Simulation summary

At the PBEsol level, PuAsSe in P4/nmm shows an average volume per atom of 21 Å³ per atom.